First-principles data

Formula  Space group  Method  ΔEf [eV/atom]
trigonal Al₆CoNi₂  P3̄1m  PET-OMat-S (machine-learned potential)  -0.27
tetragonal ordered Hf₀.₇₅Ti₀.₂₅O₂  I4̄2m  SevenNet-l3i5 (machine-learned potential)  -3.38